{"compound": "Co₃GaAl₂", "space_group": "P4/mmm, No. 123", "method": "DFT-r2SCAN", "rms vibrational amplitude of cobalt along a single axis at T = 0 K [Å]": 0.037, "rms vibrational amplitude of gallium along a single axis at T = 0 K [Å]": 0.037, "rms vibrational amplitude of aluminum along a single axis at T = 0 K [Å]": 0.045}
{"compound": "NbP₂S₈", "space_group": "P-4n2, No. 118", "method": "DFT-r2SCAN", "rms vibrational amplitude of niobium along a single axis at T = 0 K [Å]": 0.039, "rms vibrational amplitude of phosphorus along a single axis at T = 0 K [Å]": 0.051, "rms vibrational amplitude of sulfur along a single axis at T = 0 K [Å]": 0.058}
{"compound": "Ba₃(BO₃)As", "space_group": "P6₃/mmc, No. 194", "method": "DFT-r2SCAN", "rms vibrational amplitude of barium along a single axis at T = 0 K [Å]": 0.040, "rms vibrational amplitude of boron along a single axis at T = 0 K [Å]": 0.055, "rms vibrational amplitude of arsenic along a single axis at T = 0 K [Å]": 0.048, "rms vibrational amplitude of oxygen along a single axis at T = 0 K [Å]": 0.063}
{"compound": "Al2SbAs", "space_group": "I-42d", "method": "r2SCAN+rVV10", "rms vibrational amplitude of aluminum along a single axis at T = 0 K [Å]": 0.053, "rms vibrational amplitude of antimony along a single axis at T = 0 K [Å]": 0.038, "rms vibrational amplitude of arsenic along a single axis at T = 0 K [Å]": 0.042}